Computed values

AgSnTlS3 [#63], +1.6% biaxial strain in the (001) plane, other dimensions held by HSE06 -> calculated minimum direct energy gap 1.091 eV, median photon energy of the optical transitions 4.159 eV
Hg3Zn5S6Te2 [P3m1] by HSE06 -> calculated minimum direct energy gap 0.613 eV